Simulation summary

When Nb₃BaO₆ in P-62m, hexagonal is calculated with DFT (r2SCAN), the density is 5.61 g/cm³, the energy above competing phases is 45 meV/atom, the cohesive energy is 6.68 eV/atom and the states at Fermi level is 0.27 per eV per atom.
We ran DFT (r2SCAN) on Y5Ru2Bi in I4/mcm and found that its density is 6.88 g/cm³, its energy above competing phases is 23 meV/atom, its cohesive energy is 4.95 eV/atom and its states at Fermi level is 0.86 per eV per atom.
When V₂MgN₃ in R-3m, rhombohedral is calculated with DFT (r2SCAN), the density is 5.27 g/cm³, the energy above competing phases is 60 meV/atom, the cohesive energy is 5.43 eV/atom and the states at Fermi level is 0.27 per eV per atom.
When magnesium hexafluorotitanate in R-3, rhombohedral is calculated with DFT (r2SCAN), the density is 2.92 g/cm³, the energy above competing phases is -63 meV/atom and the cohesive energy is 5.22 eV/atom.
When BiCu₃La₃As₃ in R3c, rhombohedral is calculated with DFT (r2SCAN), the density is 7.77 g/cm³, the energy above competing phases is 155 meV/atom and the cohesive energy is 4.38 eV/atom.
When tungsten trioxide in C2, monoclinic is calculated with DFT (r2SCAN), the density is 6.76 g/cm³, the energy above competing phases is 11 meV/atom and the cohesive energy is 6.43 eV/atom. As measured, WO3 (P21/c) has a density of 7.27 g/cm³ and a cohesive energy of 2439.8 kJ/mol (standard enthalpy of atomisation at 298 K).
When BiSn₃Hg₄Ra₈ in Pm-3m, cubic is calculated with DFT (r2SCAN), the density is 8.02 g/cm³, the energy above competing phases is 14 meV/atom, the cohesive energy is 2.28 eV/atom and the states at Fermi level is 0.45 per eV per atom.
When As₂SeS₂ in Pmn2₁, orthorhombic is calculated with r2SCAN+rVV10, the density is 3.63 g/cm³, the energy above competing phases is 22 meV/atom and the cohesive energy is 3.14 eV/atom.
When Al₁₆Cu₁₂Li in I-43m, cubic is calculated with DFT (r2SCAN), the density is 5.05 g/cm³, the energy above competing phases is 96 meV/atom, the cohesive energy is 3.79 eV/atom and the states at Fermi level is 0.28 per eV per atom.
We ran r2SCAN+rVV10 on 2H-molybdenum disulfide in P6₃/mmc, hexagonal and found that its density is 4.90 g/cm³, its energy above competing phases is -258 meV/atom and its cohesive energy is 5.04 eV/atom. In experiments on it, the density is 4.9 g/cm³ (molybdenite) and the cohesive energy is 5.18 eV per atom.
When Hf₂MgN₃ in P-3m1, trigonal is calculated with DFT (r2SCAN), the density is 10.35 g/cm³, the cohesive energy is 6.54 eV/atom and the states at Fermi level is 0.156 per eV per atom.
When Dy4ScS7 in C2/m is calculated with r2SCAN+rVV10, the density is 5.86 g/cm³, the energy above competing phases is 4 meV/atom and the states at Fermi level is 0.12 per eV per atom.
We ran DFT (r2SCAN) on ZrSi₂O₆ in C2/c, monoclinic and found that its density is 3.50 g/cm³, its energy above competing phases is 58 meV/atom and its cohesive energy is 6.77 eV/atom.
We ran DFT (r2SCAN) on TiMoRe2 in Fm-3m and found that its density is 14.23 g/cm³, its energy above competing phases is -30 meV/atom, its cohesive energy is 6.69 eV/atom and its states at Fermi level is 0.32 per eV per atom.
We ran DFT (r2SCAN) on Ga₅AuBe₁₀Cu₄S₂₀ in I-4, tetragonal and found that its density is 3.84 g/cm³, its energy above competing phases is 34 meV/atom and its cohesive energy is 4.17 eV/atom.
We ran DFT (r2SCAN) on Sr2CeHfO6 in P21/c and found that its density is 6.62 g/cm³, its energy above competing phases is 27 meV/atom and its cohesive energy is 6.62 eV/atom.